ZrTiO4 (I-4m2), -1.2% uniaxial strain along [110] by DFT-PBEsol => a 3.868 Å, length of lattice vector c 10.18 Å, mass per unit volume 4.430 g/cm³, average nearest-neighbour interatomic distance 1.975 Å, minimum first-shell coordination distance d_min of Ti 1.964 Å, distance from titanium to the furthest atom in its first coordination sphere 1.970 Å; vs measured: unstrained ZrTiO4 (orthorhombic, Pbcn): density = 5.15 g/cm³ (theoretical density from unit cell)
IrTe2 (P-3m1) by PBE+D3(BJ) => a 3.938 Å, length of lattice vector c 5.292 Å, mass per unit volume 10.46 g/cm³, average nearest-neighbour interatomic distance 2.657 Å; vs measured: a = 3.93, c = 5.393 Å (CdI2 type), density = 10.3 g/cm³ (X-ray density)
chalcopyrite GaAgS2, at 2 gigapascals by DFT-PBEsol => a 5.611 Å, length of lattice vector c 10.38 Å, mass per unit volume 4.914 g/cm³, average nearest-neighbour interatomic distance 2.323 Å, minimum first-shell coordination distance d_min of Ag 2.477 Å, distance from silver to the furthest atom in its first coordination sphere 2.477 Å; vs measured: GaAgS2 (chalcopyrite, I-42d) at ambient pressure: a = 5.754, c = 10.3 Å, density = 4.72 g/cm³ (X-ray)
V3NbTa2N6 (No. 174), +1% (0001) biaxial strain by DFT (r2SCAN) => a 5.119 Å, length of lattice vector c 5.636 Å, mass per unit volume 8.980 g/cm³, average nearest-neighbour interatomic distance 1.994 Å, minimum first-shell coordination distance d_min of Ta 2.136 Å, distance from tantalum to the furthest atom in its first coordination sphere 2.143 Å
Cu8NiSb3 (No. 119), [001] axis strained uniaxially by +1% by DFT-PBEsol => a 3.811 Å, length of lattice vector c 23.18 Å, mass per unit volume 9.200 g/cm³, average nearest-neighbour interatomic distance 2.681 Å, minimum first-shell coordination distance d_min of Sb 2.652 Å, distance from antimony to the furthest atom in its first coordination sphere 2.748 Å
Nb4TaN5 (No. 166), at 12 gigapascals by DFT-PBE => a 3.094 Å, length of lattice vector c 37.68 Å, mass per unit volume 9.926 g/cm³, average nearest-neighbour interatomic distance 2.177 Å
CrCuBa2F8 (No. 69) by DFT-PBE => a 8.640 Å, length of lattice vector b 8.653 Å, length of lattice vector c 11.19 Å, mass per unit volume 4.307 g/cm³, average nearest-neighbour interatomic distance 2.075 Å, minimum first-shell coordination distance d_min of F 1.937 Å
CoNi2Si6 (P-3m1) by DFT-PBE => a 3.812 Å, length of lattice vector c 9.425 Å, mass per unit volume 4.827 g/cm³, average nearest-neighbour interatomic distance 2.320 Å